Simulation summary

Calculations on Li_i–N_O in monoclinic hafnium dioxide (charge -1, spin 1/2, on the O site with 4 Hf at a mean 2.20 Å, about C1 symmetry, nucleus: O with 4 Hf at 2.10 to 2.27 Å, 2.22 Å from the atom with the most spin) with PBEsol on HSE06 geometries (remark: this charge is never the stable one; the sign means little, as η is near 1) yield a ¹⁷O NQCC of -0.38 MHz.
With r²SCAN ΔSCF on r²SCAN+rVV10 geometries, we obtain for an N atom (in NH2; bonded to 2 H, and to 2 Zn of the surface) of the adsorbed product of the step OH* + NH3 → NH2* + H2O on hydroxylated wurtzite ZnO(0001), with 5.6 bridging OH per nm² (coverage 0.92 per nm²) (remark: the slab has an unscreened polarization field; the slab's own field lowers the top's lines by roughly 0.2 eV against the substrate's; the product may have lower forms) a N 1s core-level binding energy (CLBE, from the surface's pre-adsorption vacuum level, aligned to one measured peak) of 401.26 eV.
With harmonic transition-state theory on RPBE//rev-vdW-DF2, we obtain for CH3OH* dissociation to CH3O* + H* on Cl/Mo(110) with 8.9 Cl atoms/nm² (slab cell with a surface area of 1.12 nm²) (remark: the layer rearranges into a higher form than its reference, and a lower one may exist) a log10 of the reverse rate constant in s⁻¹ at 300 °C, per site at unit coverages of 3.8.
Calculations on CH3CH2I adsorbed on Ir(111) precovered with 1.9 (EtCp) per nm² (1.61 nm² cell) with r²SCAN+rVV10//rev-vdW-DF2 (remark: the same calculation in rev-vdW-DF2 missed its lab check on clean surfaces) yield an E_ads (negative if bound) of -1.08 eV.
Calculations on an O atom (bonded to 2 In and 2 Ga; 3.68 Å from the defect) at an O vacancy with one H 2.9 Å away (charge -1; as H on metal; the missing O was bonded to 3 In and 1 Zn; the metals nearest to the vacant site are In at 1.9 Å, In at 2.1 Å, Zn at 2.2 Å, In at 2.2 Å and In at 3.6 Å) in amorphous InGaZnO_x (In/Ga/Zn molar ratio 4/1/1) with DFT (r2SCAN) (remark: not checked against measurements; a learned potential made the glass; it may ionize in a larger cell; metals trap two of the electrons, and in HSE06 such forms are almost never as stable as charge +1; without the cell's charged background, about 0.2 eV higher per unit of positive charge; with the core hole its sign may differ) yield an initial-state oxygen 1s core-electron binding energy minus its mean value in the film without defects of -0.05 eV and a defect-induced initial-state shift in the O 1s binding energy of the same atom of 0.00 eV.
Calculations on interstitial Fe in Pb2ZrTiO6 (R3m) with r²SCAN with HSE06 band edges (remark: a lower state may be missing; less sure for a partly filled d or f shell; the host's gap is unsure) yield a transition level ε(+3/+4) measured from the VBM of 1.28 eV, a transition level ε(+3/+4) measured down from the CBM of 2.60 eV, a transition level ε(+2/+3) measured from the VBM of 2.04 eV, a transition level ε(+2/+3) measured down from the CBM of 1.84 eV, a transition level ε(+1/+2) measured from the VBM of 2.69 eV and a transition level ε(+1/+2) measured down from the CBM of 1.19 eV.
With r²SCAN-D4/SMD//B3LYP-D4, we obtain for aqueous-phase scission of the zirconium–oxygen bond in Zr(OH)2F-OZr(OH)3 (a molecular model for ZrO2) by the OH⁻ ion (reactants plus 3 explicit H2O, etchant conc. 1 M, hydrolysis route) (remark: this method missed its lab check; includes the metal's uptake of water; the metal may hold too few waters; forms with a further bridge, which can be much lower, were left out) a Gibbs free energy of the reactant complex relative to the separated reactants at 25 °C of -120.3 kJ/mol and a relative Gibbs free energy of the Zr–O cleavage TS at 25 °C (separated reactants = 0) of -74.0 kJ/mol.
With rev-vdW-DF2, we obtain for the reaction Hf(CH3O)(MeCp)(CH3)* → Hf(CH3O)(MeCp)* + CH3* on Si-terminated HfSi(210) (axes b < c < a) a d_TS(Hf-C), breaking bond of 3.27 Å, a magnitude of the imaginary frequency at the transition state in the rigid-slab approximation of 90 cm^-1, a net Bader charge of the adsorbate at the transition state of -0.25 e and a ZPE correction to the forward barrier of -0.05 eV.
Calculations on v_Ga–Be_Ga in beta-gallia (charge -1, spin 1/2, on the Ga site with 4 O at a mean 1.84 Å and the Ga site with 6 O at a mean 2.00 Å, about C1 symmetry, nucleus: Ga with 6 O at 1.89 to 2.20 Å, 2.2 Å from the atom with the most spin) with PBEsol on HSE06 geometries (remark: this charge is never the stable one; the ground state is unsure; the isotropic part lacks core polarization) yield an isotropic hyperfine parameter a(⁶⁹Ga) of -16.8 MHz and an axial hyperfine coupling constant b of ⁶⁹Ga (with A∥ = a + 2b) of 1.44 MHz.
With r²SCAN+rVV10, we obtain for the band of the antisymmetric Mo-Cl stretch of Cl bonded to Mo (the lower in wavenumber of 2 such; one mode per cell) at the reacting site after the step O-MoCl4* + SiH4 → O-MoHCl3* + SiH3Cl (earlier: MoCl5 binds at O-H and loses Cl as HCl) on α-cristobalite SiO2(101) surface with 4.9 single silanol groups per nm² (1.6 nm² per periodic cell) (remark: noisy force constants; the product may have lower forms) a Cartesian spring constant between the bonded atoms along the internuclear axis of 11.7 eV/Å².
With ωB97M-V/SMD//B3LYP-D4, we obtain for the transition state in the aqueous oxidation of the Ge-Ge bond of GeH(GeH3)2-GeH3 (a cluster model of germanium) by peracetic acid with HF (3 further explicit waters, etchant at 1 mol/L, its parts already together, one-step oxidation; at this point: 2 Ge-O bonds form, Ge-Ge breaks, O-O breaks and H transfer) (remark: probably too high, as this functional overestimates saddles with a long O-O bond) a Wiberg bond index of the Ge–Ge bond to the leaving group of 0.75, a central Ge atomic charge (IAO) of 0.10 e, an IAO charge q(Ge) of the leaving atom of 0.36 e and a Ge-O WBO (bond being formed) of 0.21.
With HISS, we obtain for H_i in the interfacial region of GeO2 on Ge(001) (2.5 Å from interface 2 into the Ge, q = +1: bonded to 1 O, q = -1: bonded to 1 Ge) (remark: one site in one model; includes a wider rearrangement of the stack; not converged with the cell's size; its depth differs with its charge; the same calculation in HSE06 missed its lab check) a U_eff = E(q+1) + E(q−1) − 2E(q) at q = 0 of -0.29 eV.
Calculations on amorphous LaAlO3 with one added Ti atom (q = +4, midgap Fermi level, mean over the most stable site in each supercell) with r²SCAN+rVV10 on r²SCAN geometries (remark: not checked against measurements; a learned potential made the glass) yield an incorporation energy with respect to bulk Ti of -3.73 eV and an E_sol vs. isolated Ti atom of -8.61 eV.
Calculations on a free-standing Hf0.5Zr0.5O2 slab (parent phase: polar orthorhombic Pca21, orientation: (011), cation layers: 8) (+1.5% in-plane biaxial strain, no adsorbates, polar axis along [001], Hf and Zr on alternating planes) with r²SCAN+rVV10 (remark: this method missed its lab check; it may have no barrier to the lower form; only metastable) yield a relative change in interlayer spacing from the bulk value for cation layers 7 and 8 (layer 1 at the positive face of the polarisation) of -18.3 %.
With DFT-PBEsol, we obtain for a Sn adatom on Ti(0001) (remark: the same calculation in r2SCAN+rVV10 missed its lab check on barriers; the program warned about an electronic state) an adatom migration barrier for hopping in the most favourable direction of 0.018 eV.
With PBE0-D3(BJ)/SMD//B3LYP-D4, we obtain for the aqueous cleavage of the In-O bond of In(OH)2(H2O)-OGa(OH)2(H2O) (a cluster model of an oxide of In, Ga, Zn or Sn, such as IGZO or ITO) by oxalic acid (3 additional explicit water molecules, 1 M etchant, pathway in which the metal first binds the incoming group) (remark: this method missed its lab check; the change with temperature is unreliable; the metal has fewer neighbors than in many solids, so may react far more easily than its film; the metal may hold too few waters; ωB97M-V's barriers on metals are below measured ones; forms with a further bridge, which can be much lower, were left out) a base-10 logarithm of the per-bond Eyring rate in s⁻¹ at 80 °C and an etchant concentration of 1 mol L⁻¹ of 6.0.
Calculations on the removal of one surface atom as AsF3(g) on GaAs(110) + 22.2 F/nm² (adsorbed on the bare surface) (1.35 nm² slab cell) with r²SCAN+rVV10 (remark: not checked against measurements; a rebuilt layer, which a real surface needn't reach; an upper bound) yield a lowest removal energy found among the sites, with any ligands supplied by the surface of 2.64 eV.
Calculations on Sc migration by the vacancy mechanism in IrO2 (P42/mnm) (on Ir's site, paired with a vacancy of Ir, rich limits set by the pure elements or spontaneous vacancies, ignoring other compounds) with RPBE on r²SCAN geometries (remark: the same calculation in r2SCAN missed its lab check; diffusion in real samples may be far faster) yield an activation energy for diffusion including vacancy formation in the iridium-rich limit of 6.20 eV and an activation energy for diffusion including vacancy formation in the oxygen-rich limit of 4.38 eV.
Calculations on an O atom (bonded to 2 In and 1 Zn; to 2 In and 2 Zn without the defect; 3.80 Å from the defect) at interstitial H (charge +1; as a hydroxyl; nearest metals Zn at 2.5 Å, Zn at 2.6 Å, In at 2.8 Å, In at 2.8 Å and In at 3.2 Å) in amorphous In-Ga-Zn oxide (In:Ga:Zn = 2:1:2) with DFT (r2SCAN) (remark: not checked against measurements; a learned potential made the glass; includes a lasting rearrangement of the glass; without the cell's charged background, about 0.2 eV higher per unit of positive charge; with the core hole its sign may differ) yield an initial-state oxygen 1s core-electron binding energy minus its mean value in the film without defects of -0.04 eV and a defect-induced initial-state shift in the O 1s binding energy of the same atom of -0.38 eV.
Calculations on an O atom (bonded to 3 In and 1 Ga; 3.00 Å from the defect) at an O vacancy holding one H (charge -1; as H on metal; the missing O was bonded to 1 Ga and 3 Zn; nearest metals Ga at 1.8 Å, Zn at 1.9 Å, Zn at 2.5 Å, Zn at 2.9 Å and Zn at 3.3 Å) in amorphous InGaZnO_x (In/Ga/Zn molar ratio 2/1/3) with LAK on r²SCAN geometries (remark: such values missed their lab check; a learned potential made the glass; it may ionize in a larger cell; metals trap two of the electrons, and in HSE06 such forms are almost never as stable as charge +1; the sign means little, as η is near 1) yield a ¹⁷O QCC (C_Q) of 1.88 MHz.
Calculations on the removal of one surface atom as H2O(g) on a-Si2N2O surface with 1.7 NH2, 3.4 OH and 3.4 NH per nm², after 6.8 HCl per nm² have adsorbed (1.18 nm² slab cell) with RPBE//r²SCAN+rVV10 (remark: not checked against measurements; a rebuilt layer, which a real surface needn't reach; an upper bound; one patch of a glass that a learned potential made; the starting surface has a lower form) yield a lowest removal energy found among the sites, with any ligands supplied by the surface of 1.40 eV.
Calculations on (Mg, Ti) co-doped layered hexagonal GaN with 16.7% Mg and 16.7% Ti on the cation sites, layers held flat (Ga32Mg8Ti8N48 SQS supercell, one configuration, coherent with wurtzite (0001) at +2% biaxial strain) with DFT-PBEsol (remark: the same calculation in HSE06 missed its lab check) yield a calculated bandgap energy (counting any defect levels) of 0.96 eV.
With PBEsol + Landauer transport, we obtain for Ta_Cu substitutional defect at the θ-CuAl2 (211) twin interface (2.71 solute atoms/nm²) (remark: the same calculation in r2SCAN missed its lab check on pure metals' clean boundaries; may include another fault beside the boundary; a lower, rearranged form isn't counted; the solute changed the boundary's structure; may not be converged) a Δγ_GB (specific resistance change from the clean GB) of 0.264 fΩ m², a resistance-area product of 1.13 fΩ m², a mean probability of electron backscattering at the interface of 52.7 % and an area-normalised Landauer conductance, G/A of 0.4665 ×10¹⁵ S/m².
Calculations on Rh on Ga's site in zinc-blende GaP (F-43m) (net spin 3 μB at charge -1 and 2 μB at charge -2) with hybrid DFT (HSE06) (remark: such values missed their lab check) yield an emission FWHM at 0 K for electron capture in charge state -1 of 0.14 eV and an emission FWHM at 0 K for hole capture in charge state -2 of 0.15 eV.